Calculated properties

## clean copper (111) surface, reaction AlMe2(OiPr) → C5H12AlO* + H* (by C-H scission; AlMe2(OiPr) = isopropoxodimethylaluminium) at a full inhibitor layer of acetic acid (bound by AcOH → C2H3O2* + ½ H2; 6.7 per nm²), less one molecule per cell,, in-plane cell area 1.48 nm²
rev-vdW-DF2//r2SCAN+rVV10 results
remark: not checked against measurements; the inhibitors move aside, over an unknown barrier
saddle-point energy relative to the isolated reactants: 0.63 eV
surface reaction barrier starting from the adsorbed state: 1.60 eV
transition-state energy difference between the inhibited and uninhibited surfaces (inhibited − uninhibited, each at its best site): 0.98 eV
adsorbed-product state energy with respect to the isolated reactants: -0.55 eV

## clean tungsten (110) surface, reaction [C2H5O]* + Hf(NEtMe)4 → NEtMe* + [C2H5O]Hf(NEtMe)3 (Hf(NEtMe)4 = tetrakis(ethylmethylamido)hafnium) at a full inhibitor layer of ethanol (bound by EtOH → C2H5O* + ½ H2; 6.7 per nm²), in-plane cell area 1.48 nm²
r2SCAN+rVV10 results
remark: not checked against measurements; a structure isn't fully relaxed; an inhibitor lifts off the surface, over an unknown barrier; from a constrained structure, not a true saddle
saddle-point energy relative to the isolated reactants: 4.05 eV
surface reaction barrier starting from the adsorbed state: 4.86 eV

## a-SiO₂ slab with 4.1 surface OH per nm², reaction [C2H3O2]* + MoOF4 → F* + [C2H3O2]MoOF3 at a full inhibitor layer of acetic acid (bound by AcOH + OH* → C2H3O2* + H2O; 3.4 per nm²), in-plane cell area 1.45 nm²
r2SCAN+rVV10 results
remark: not checked against measurements; from a constrained structure, not a true saddle; one patch of a glass that a learned potential made; the slab has a lower form
saddle-point energy relative to the isolated reactants: -0.52 eV
surface reaction barrier starting from the adsorbed state: 0.61 eV

## a-Al₂O₃ slab with 7.2 surface OH per nm², reaction O-H* + AlMe3 → O-AlMe2* + CH4 (AlMe3 = trimethylaluminium), in-plane cell area 1.11 nm²
ωB97M-V//r2SCAN+rVV10 results
remark: r2SCAN+rVV10 missed its lab check on barriers; a lower path may exist; one patch of a glass that a learned potential made; the slab has a lower form
saddle-point energy relative to the isolated reactants: -1.33 eV

## amorphous MoO₃ with 4.1 OH/nm² (model of the native oxide on Mo), reaction O-H* + HfCl4 → O-HfCl3* + HCl at a full inhibitor layer of butanethiol (bound by BuSH + OH* → C4H9S* + H2O; 4.1 per nm²), less one molecule per cell,, in-plane cell area 1.46 nm²
optB88-vdW//r2SCAN+rVV10 results
remark: not checked against measurements; from a constrained structure, not a true saddle; one patch of a glass that a learned potential made; the products lie above the transition state
saddle-point energy relative to the isolated reactants: -0.83 eV
transition-state energy difference between the inhibited and uninhibited surfaces (inhibited − uninhibited, each at its best site): -0.17 eV

## amorphous Si₃N₄ surface with 4.3 NH₂ nm⁻² and 4.3 NH nm⁻², reaction [C4H7O]H* + RuO4 → [C4H7O]ORuO2(OH)* at a full inhibitor layer of butanal (bound by butanal → C4H8O*; 0.9 per nm²), in-plane cell area 1.16 nm²
HSE06-D3(BJ)//r2SCAN+rVV10 results
remark: not checked against measurements; its edge-sharing tetrahedra may be unusually reactive; its electronic state is in doubt; one patch of a glass that a learned potential made; the slab has a lower form
saddle-point energy relative to the isolated reactants: -0.06 eV
surface reaction barrier starting from the adsorbed state: 0.67 eV

## bare Ru(0001), reaction Ru(EtCp)2 → C14H17Ru* + H* (by C-H scission; Ru(EtCp)2 = bis(ethylcyclopentadienyl)ruthenium) at a full inhibitor layer of trimethylamine (bound by NMe3 → C3H8N* + ½ H2; 3.2 per nm²), less one molecule per cell,, 1.57 nm² cell
r2SCAN+rVV10 results
remark: not checked against measurements
saddle-point energy relative to the isolated reactants: -0.57 eV
surface reaction barrier starting from the adsorbed state: 0.41 eV
transition-state energy difference between the inhibited and uninhibited surfaces (inhibited − uninhibited, each at its best site): 1.72 eV
adsorbed-product state energy with respect to the isolated reactants: -1.20 eV

## amorphous HfO2 with 6.7 OH per nm², reaction O-H* + HfI4 → O-HfI3* + HI at a full inhibitor layer of trimethoxy(propyl)silane (bound by Si(nPr)(OMe)3 + H* → SiC5H13O2* + CH4O; 2.5 per nm²), less one molecule per cell,, 1.19 nm² cell
ωB97M-V//r2SCAN+rVV10 results
remark: not checked against measurements; from a constrained structure, not a true saddle; one patch of a glass that a learned potential made; the constraint may raise the top; the true top may be higher
saddle-point energy relative to the isolated reactants: -0.31 eV
surface reaction barrier starting from the adsorbed state: 1.41 eV
transition-state energy difference between the inhibited and uninhibited surfaces (inhibited − uninhibited, each at its best site): 1.94 eV

## clean platinum (111) surface, reaction MoCp2H2 → MoH2(C5H5)* + C5H5* (MoCp2H2 = bis(cyclopentadienyl)dihydridomolybdenum), in-plane cell area 1.07 nm²
RPBE//r2SCAN+rVV10 results
remark: r2SCAN+rVV10 missed its lab check on barriers; a higher saddle may lie on the way; its electronic state is in doubt; the path was followed in a higher electronic state
saddle-point energy relative to the isolated reactants: -0.12 eV

## pristine TiN(100), reaction [CHO2]* + MoO2Cl2 → Cl* + [CHO2]MoO2Cl* at a full inhibitor layer of HCOOH (bound by HCOOH → CHO2* + ½ H2; 5.6 per nm²), in-plane cell area 1.78 nm²
rev-vdW-DF2//r2SCAN+rVV10 results
remark: not checked against measurements; from a constrained structure, not a true saddle; the constraint may raise the top
saddle-point energy relative to the isolated reactants: 0.47 eV
surface reaction barrier starting from the adsorbed state: 0.94 eV

## bare Mo(110), reaction [CH3O3S]* + MoCl5 → Cl* + [CH3O3S]MoCl4* at a full inhibitor layer of methanesulfonic acid (bound by MeSO3H → CH3SO3* + ½ H2; 5.9 per nm²), 1.54 nm² cell
optB88-vdW//r2SCAN+rVV10 results
remark: not checked against measurements; from a constrained structure, not a true saddle; includes a rearrangement of the surface; the top may be a constrained point on the way into the layer
saddle-point energy relative to the isolated reactants: -0.08 eV

## amorphous TiO2 with 4.1 OH per nm², reaction O-H* + MoO2Cl2 → O-MoO2Cl* + HCl at a full inhibitor layer of butylphosphonic acid (bound by BuPO3H2 + OH* → PC4H10O3* + H2O; 3.4 per nm²), less one molecule per cell,, 1.46 nm² cell
optB88-vdW//r2SCAN+rVV10 results
remark: not checked against measurements; a lower path may exist; an unconfirmed saddle; one patch of a glass that a learned potential made; the reference layer relaxed to a lower form
saddle-point energy relative to the isolated reactants: 0.34 eV
surface reaction barrier starting from the adsorbed state: 1.24 eV
transition-state energy difference between the inhibited and uninhibited surfaces (inhibited − uninhibited, each at its best site): 1.11 eV